At the r2SCAN meta-GGA level, SiGe:Al (F-43m, N_Al = 3.7×10²⁰ cm⁻³, 1.56% of Ge sites) (ordered-alloy model, periodic arrangement of neutral dopant atoms, cell size and shape as in the undoped r2SCAN bulk) (remark: the same calculation in HSE06 missed its lab check) shows a spin-orbit-induced change in the Drude effective mass of the dopant-free host with the same number of holes in rigid bands of 14 %. At the r2SCAN on r2SCAN+rVV10 geometries level, P-doped 2H-WS2 (P63/mmc) with 1.56% of S sites substituted (5.7×10²⁰ cm⁻³) (periodically doped layered bulk, dopants neutral, r2SCAN+rVV10 cell kept as before doping) (remark: the same calculation in HSE06 missed its lab check) shows a spin-orbit-induced change in the Drude effective mass of the dopant-free host with the same number of holes in rigid bands of 1 %. According to r2SCAN meta-GGA, InP:Cd (F-43m, N_Cd = 3.1×10²⁰ cm⁻³, 1.56% of In sites) (neutral dopants in a periodic supercell, undoped r2SCAN+rVV10 lattice parameters) (remark: the same calculation in HSE06 missed its lab check) has a spin-orbit-induced change in the Drude effective mass of the dopant-free host with the same number of holes in rigid bands of 14 %. At the r2SCAN meta-GGA level, 3C-SiC (F-43m) with Bi on 6.25% of the C sites (3.0×10²¹ cm⁻³) (periodic array of neutral dopants, at the undoped r2SCAN lattice) (remark: the same calculation in HSE06 missed its lab check) shows a change in the electron optical mass on including SOC (rigid bands of the undoped host filled with as many electrons) of 0.0 %. At the r2SCAN meta-GGA level, SiGe:In (F-43m, N_In = 7.3×10²⁰ cm⁻³, 3.12% of Ge sites) (ordered-alloy model, periodic arrangement of neutral dopant atoms, cell size and shape as in the undoped r2SCAN bulk) (remark: the same calculation in HSE06 missed its lab check) shows a spin-orbit-induced change in the Drude effective mass of the dopant-free host with the same number of holes in rigid bands of 8 %. At the r2SCAN meta-GGA level, β-Ga2O3 (C2/m) with Nb on 2.5% of the Ga sites (9.5×10²⁰ cm⁻³) (periodic array of neutral dopants, site beside 6 O, at the undoped r2SCAN lattice, site symmetry m) (remark: the same calculation in HSE06 missed its lab check; dopant states pin the Fermi level, so the carrier count is an estimate) shows a change in the electron optical mass on including SOC (rigid bands of the undoped host filled with as many electrons) of 0.0 %. At the r2SCAN meta-GGA level, heavily Ge-doped In2O3 (Ia-3) with 3.12% substitution on the In sublattice (9.5×10²⁰ cm⁻³) (periodic array of neutral dopants, site beside 6 O, at the undoped r2SCAN lattice, site symmetry -3) (remark: the same calculation in HSE06 missed its lab check; another form is close in energy, and other methods may prefer it) shows a change in the electron optical mass on including SOC (rigid bands of the undoped host filled with as many electrons) of 0.0 %. According to r2SCAN meta-GGA, Hf-substituted ZnO (P63mc, Zn-site dopant fraction 2.08%, dopant density 8.8×10²⁰ cm⁻³) (neutral dopants on a regular lattice, r2SCAN cell of the dopant-free crystal) (remark: the same calculation in HSE06 missed its lab check) has a change in the electron optical mass on including SOC (rigid bands of the undoped host filled with as many electrons) of 0.0 %. According to r2SCAN meta-GGA, crystalline InAs (F-43m) containing 6.25 Mg_In impurities per hundred In sites (1.1×10²¹ cm⁻³) (neutral dopants in a periodic supercell, undoped r2SCAN+rVV10 lattice parameters) (remark: the same calculation in HSE06 missed its lab check) has a spin-orbit-induced change in the Drude effective mass of the dopant-free host with the same number of holes in rigid bands of 20 %. At the r2SCAN meta-GGA level, Sb-doped 3C-SiC (F-43m, 7.6×10²⁰ cm⁻³, 1.56% of C sites substituted) (neutral dopants on a regular lattice, r2SCAN cell of the dopant-free crystal) (remark: the same calculation in HSE06 missed its lab check) shows a change in the electron optical mass on including SOC (rigid bands of the undoped host filled with as many electrons) of 0.0 %. At the r2SCAN meta-GGA level, Ge-substituted GaN (P63mc, Ga-site dopant fraction 1.39%, dopant density 6.1×10²⁰ cm⁻³) (neutral dopants on a regular lattice, r2SCAN cell of the dopant-free crystal) (remark: the same calculation in HSE06 missed its lab check) shows a change in the electron optical mass on including SOC (rigid bands of the undoped host filled with as many electrons) of 0.0 %. According to r2SCAN meta-GGA, bismuth-doped Si3Ge (P-4m2) containing 7.5×10²⁰ cm⁻³ of substitutional Bi_Si (2.08% of that sublattice) (ordered alloy, periodic array of neutral dopants, site beside 2 Si and 2 Ge, at the undoped r2SCAN lattice, site symmetry mm2) (remark: the same calculation in HSE06 missed its lab check; another form is close in energy, and other methods may prefer it) has a change in the electron optical mass on including SOC (rigid bands of the undoped host filled with as many electrons) of 0.0 %.